Calculations on Mg₄Pd₃AuAl₂ (C2, #5) with LAK (remark: doubtful: it includes the strain energy of another functional's geometry) yield an energy of mixing from Mg2Pd2Al and Mg2Au2Al in the Immm structure of -10.29 meV/atom.

Calculations on Mg₂PdAuAl (C2/c, #15) with PBEsol (remark: doubtful) yield an energy of mixing from Mg2Pd2Al and Mg2Au2Al in the Immm structure of -18.28 meV/atom.